Computed values

crystal; symmetry; system; experimental value; theory; result
RbBaSrCd6; Imm2; -; -; DFT-r2SCAN; energy above competing phases 44 meV/atom
SiS2-type beryllium chloride; -; -; "density = 1.899 g/cm³ (orthorhombic, 298 K); BeCl2 (phase not stated): cohesive energy = 258.9 kcal/mol, or 3.742 eV per atom"; r²SCAN+rVV10; "density 2.04 g/cm³; energy above competing phases 16 meV/atom; cohesive energy 3.86 eV/atom"
La1 Pt1 Sb1; F-43m; no spin; -; DFT-r2SCAN; "density 9.46 g/cm³; cohesive energy 5.35 eV/atom"
In2 Rh3 S2; R-3m; -; -; DFT-r2SCAN; calculated band gap 0.0 eV